Calculated properties

Compound & Space group & System & Functional & Remark & Result \\
\hline
carbon-doped oxide (SiCOH) with one CH3 for every three Si (amorphous Si$_{30}$C$_{10}$O$_{55}$H$_{30}$ model) & - & reaction Si-O + HBr → Si-Br + H-O of one molecule with one Si-O bond, attack on the Si of an SiO4 unit at one 1.62 Å bond chosen for a low saddle point, leaving O shared by 2 Si with a bridging angle of 122° & PBE0-D3(BJ) on r2SCAN+rVV10 geometries & the glass is a bond-switching model; the attacked bond doesn't fully break & calculated E$_{g}$(Γ) at the transition state 6.47 eV; calculated supercell band gap at Γ in the product state 7.40 eV \\
amorphous SiO$_{2}$ with 4.1 OH/nm² & - & band of the Si-O stretch of O bonded to Hf and Si (one mode per cell) at the reacting site before the step O-H* + O-Hf(OH)3* → (O)2Hf(OH)2* + H2O (earlier: HfCl4 binds at O-H and loses Cl as HCl, then H2O replaces the grafted group's Cl with OH, releasing HCl (three times)), lateral cell size 1.5 nm² & DFT-PBEsol & such values missed their lab check in r2SCAN+rVV10; one small patch, and a learned potential made the glass & vibrational frequency in the harmonic approximation 1080 cm⁻¹ \\
(V_O + F) near the interface of GaN(0001) with overlying Al$_{2}$O$_{3}$ & - & 1.1 Å into amorphous Al$_{2}$O$_{3}$ from interface 2 (N face, (000-1), of GaN) & HISS & one site in one model; the defect moves or rebonds away from this site; not checked against measurements & reaction energy ΔE of passivation by atom exchange with F$_{2}$ molecules, for a Fermi level in the middle of the GaN band gap (ΔE < 0 if exothermic) -6.31 eV; passivation reaction energy (negative if exothermic) from HF, releasing 1/2 H$_{2}$, Fermi level at mid-gap of GaN -3.27 eV \\
clean Cu(111) & - & intact adsorbed AlH3(NMe3), coverage = 1.14/nm2 & r2SCAN on r2SCAN+rVV10 geometries & at best metastable, as a reacted form is lower & work function after adsorption 2.95 eV \\
diffusion of the pair of substitutional As and a vacancy on Si sites along the (211) twin boundary in C11b MoSi2 & - & - & DFT-PBEsol & not checked against measurements & migration activation energy E$_{a}$,m parallel to [1-20] 1.47 eV; migration activation energy E$_{a}$,m parallel to [21-5] 1.47 eV; migration barrier along the easiest direction, referenced to bulk 0.56 eV \\
cubic Mo & Im-3m & pair of fluorine atoms substituting for molybdenum in off-center positions, 108 atoms in the defect-free supercell & PBEsol on rescaled r2SCAN geometries & not checked against measurements; may include binding to the vacancy beside F; the two sharing one site, which wasn't tried, may be lower; the interaction reaches far, so further shells and periodic images may matter; only an order of magnitude, with no vibrational entropy & common logarithm of the equilibrium pair formation constant at 100 °C (pairs over the product of unbound solutes, each normalised per host atom, at infinite dilution) 26.7; common logarithm of the equilibrium pair formation constant at 400 °C (pairs over the product of unbound solutes, each normalised per host atom, at infinite dilution) 14.6 \\
layered hexagonal (held flat) GaN with Mg on 8.33% of the cation sites and Si on 8.33% of the cation sites & - & clamped to the wurtzite phase's (0001) plane at 0% biaxial strain, one quasi-random Ga40Mg4Si4N48 cell & r2SCAN+rVV10 & the same calculation in HSE06 missed its lab check & calculated band gap (counting any defect levels) 2.24 eV \\
near-interface N vacancy in Al$_{2}$SiO$_{5}$/GaN(0001) & - & 3.5 Å into the GaN from interface 2, the N face, (000-1), of GaN against Al2SiO5, at a site bonded to 4 Ga, Fermi level at the VBM of GaN, against N2 molecules & HISS & one site in one model; not converged with the cell's size; an unsure charge correction; not checked against measurements & formation energy for a defect charge of +3 -2.92 eV; formation energy for a defect charge of +2 -1.15 eV \\